When an In atom (bonded to 4 O and 1 H; to 5 O without the defect; 1.90 Å from the defect) at an O vacancy holding one H (charge -1; as H on metal; the missing O was bonded to 1 In and 2 Ga; nearest metals Ga at 1.6 Å, In at 2.1 Å, Ga at 2.5 Å, Zn at 3.4 Å and In at 3.5 Å) in amorphous InGaZnO4 of low density (5.53 g/cm³) is calculated with LAK on r²SCAN geometries (remark: such values missed their lab check, which had only other elements; a learned potential made the glass; metals trap two of the electrons, and in HSE06 such forms are almost never as stable as charge +1; includes a lasting rearrangement of the glass), the quadrupole coupling C_Q of ¹¹⁵In is 182 MHz.
When VO(NH₂)⁻ formation through loss of neutral NH₂ in DEA to gaseous VO(NH₂)₂ is calculated with PBE0-D3(BJ)//ωB97X-D3(BJ) (remark: not checked against measurements), the thermochemical threshold energy at 0 K is 2.68 eV.